Simulation summary

BiSb$_{3}$Te$_{6}$ (space group R$\bar{3}$m) by HSE06+SOC → Seebeck coefficient S$_{a}$ of the undoped material at 300 K 4 uV/K, Seebeck coefficient S$_{a}$ of the undoped material at 600 K 18 uV/K, Seebeck coefficient S$_{a}$ of the undoped material at 900 K 14 uV/K